Computed values

| Crystal | Symmetry | observed | Method | Result |
|---|---|---|---|---|
| GaAsO3 | Pnma | - | r2SCAN | ρ 6.02 g cm⁻³; E_coh per atom 4.34 eV atom⁻¹ |
| BaHgTe2 | I4/mcm, no. 140 | - | r2SCAN+rVV10 | ρ 7.46 g cm⁻³; decomposition energy ΔEd (compound minus competing phases) 20 meV atom⁻¹; E_coh per atom 3.12 eV atom⁻¹ |
| Hf3ZrC3N | R3m | - | r2SCAN | ρ 11.31 g cm⁻³; decomposition energy ΔEd (compound minus competing phases) 7 meV atom⁻¹; E_coh per atom 7.88 eV atom⁻¹; density of states at the Fermi energy 0.14 per eV per atom |
| Nb9Ga4C8 | R-3m, no. 166 | - | r2SCAN | ρ 7.38 g cm⁻³; decomposition energy ΔEd (compound minus competing phases) 35 meV atom⁻¹; E_coh per atom 6.72 eV atom⁻¹; density of states at the Fermi energy 0.36 per eV per atom |
| In2Se3 | R3m | In2Se3 (hexagonal): density 5.8 g/cm³ (298 K); In2Se3 (phase not stated): cohesive energy 3.05 eV per atom (heats of formation) | r2SCAN | ρ 5.44 g cm⁻³; decomposition energy ΔEd (compound minus competing phases) -20 meV atom⁻¹; E_coh per atom 3.16 eV atom⁻¹ |
| SrTh13RuS13 | P4/mmm, no. 123 | - | r2SCAN | ρ 9.06 g cm⁻³; decomposition energy ΔEd (compound minus competing phases) 24 meV atom⁻¹; E_coh per atom 6.36 eV atom⁻¹; density of states at the Fermi energy 0.64 per eV per atom |
| NaTaN2 | R3 | - | r2SCAN | ρ 5.14 g cm⁻³; decomposition energy ΔEd (compound minus competing phases) 69 meV atom⁻¹; E_coh per atom 5.70 eV atom⁻¹ |
| PdSi9 | R-3m | - | r2SCAN | ρ 3.04 g cm⁻³; decomposition energy ΔEd (compound minus competing phases) 42 meV atom⁻¹; E_coh per atom 4.67 eV atom⁻¹; density of states at the Fermi energy 0.14 per eV per atom |
| TaMo3C4 | P6_3/mmc, no. 194 | - | r2SCAN | ρ 10.18 g cm⁻³; E_coh per atom 7.16 eV atom⁻¹; density of states at the Fermi energy 0.243 per eV per atom |
| RhPt6Ge | Fm-3m | - | r2SCAN | ρ 18.58 g cm⁻³; E_coh per atom 5.55 eV atom⁻¹; density of states at the Fermi energy 1.064 per eV per atom |
| YAl3O6 | C2/c, no. 15 | - | r2SCAN | ρ 4.14 g cm⁻³; decomposition energy ΔEd (compound minus competing phases) 42 meV atom⁻¹; E_coh per atom 6.64 eV atom⁻¹ |
| Ba3Ta2VO9 | P-3m1, no. 164 | - | r2SCAN | ρ 7.87 g cm⁻³; decomposition energy ΔEd (compound minus competing phases) -42 meV atom⁻¹; E_coh per atom 6.72 eV atom⁻¹ |
| Al3BO6 | P2_1/m, no. 11 | - | r2SCAN | ρ 3.05 g cm⁻³; decomposition energy ΔEd (compound minus competing phases) 46 meV atom⁻¹; E_coh per atom 6.50 eV atom⁻¹ |
| Sc3Ti4ReN8 | Cm | - | r2SCAN | ρ 6.41 g cm⁻³; E_coh per atom 6.56 eV atom⁻¹; density of states at the Fermi energy 0.24 per eV per atom |
| AgSn2Te3 | P4/mmm, no. 123 | - | r2SCAN | ρ 6.84 g cm⁻³; decomposition energy ΔEd (compound minus competing phases) 50 meV atom⁻¹; E_coh per atom 2.87 eV atom⁻¹; density of states at the Fermi energy 0.46 per eV per atom |
| Ta37Se30 | Pm, no. 6 | - | r2SCAN+rVV10 | ρ 11.09 g cm⁻³; decomposition energy ΔEd (compound minus competing phases) 33 meV atom⁻¹; E_coh per atom 6.47 eV atom⁻¹ |
| NbTeI | C2/m | - | r2SCAN+D4 | ρ 6.49 g cm⁻³; decomposition energy ΔEd (compound minus competing phases) 10 meV atom⁻¹; density of states at the Fermi energy 0.33 per eV per atom |
| niobium(V) oxide (Nb2O5) | P4_2/m, no. 84 | Nb2O5 (phase not stated): density 4.47 g/cm³ | BEEF-vdW | ρ 4.53 g cm⁻³; decomposition energy ΔEd (compound minus competing phases) 82 meV atom⁻¹ |
| Mo2SiSe4S2 | P2_1/c, no. 14 | - | r2SCAN | ρ 4.41 g cm⁻³; decomposition energy ΔEd (compound minus competing phases) 21 meV atom⁻¹; E_coh per atom 4.28 eV atom⁻¹ |
| BeCO3 | P4122 | - | r2SCAN+rVV10 | ρ 2.29 g cm⁻³; decomposition energy ΔEd (compound minus competing phases) -51 meV atom⁻¹; E_coh per atom 6.09 eV atom⁻¹ |
| KAlSi4Te10 | I-4 | - | r2SCAN | ρ 3.36 g cm⁻³; E_coh per atom 3.15 eV atom⁻¹ |
| V5Mo2O19 | Pm, no. 6 | - | r2SCAN+U | ρ 3.15 g cm⁻³; decomposition energy ΔEd (compound minus competing phases) 117 meV atom⁻¹ |
| fergusonite LuNbO4 | C2/c | - | r2SCAN | ρ 7.75 g cm⁻³; decomposition energy ΔEd (compound minus competing phases) -105 meV atom⁻¹; E_coh per atom 7.11 eV atom⁻¹ |
| Y2VO4(AsO4) | I-4m2, no. 119 | - | r2SCAN | ρ 4.52 g cm⁻³; decomposition energy ΔEd (compound minus competing phases) 0 meV atom⁻¹; E_coh per atom 6.17 eV atom⁻¹ |